Simulation summary

C26Sc6Ti20W in Fm-3m, #225; r2SCAN meta-GGA (remark: the magnetic order is undecided); net spin moment: 0.02 μ_B/atom
O24S2Se4Sn3 in P2_1/c, #14; r2SCAN+rVV10; net spin moment: 0.00 μ_B/atom